{"formula": "alpha-quartz SiO2", "sg": "P3221", "case": "C on O's site next to interstitial K, charge +1, spin 1, about C1 symmetry, nucleus: K with 6 O at 2.43 to 2.85 Å and 1 C at 2.75 Å, part of the defect, 2.75 Å from the atom with the most spin", "xc": "r2SCAN on HSE06 geometries", "quadrupole coupling constant C_Q of ³⁹K [MHz]": -5.53, "net unpaired spin inside the atomic Voronoi polyhedron [electrons]": 0.034}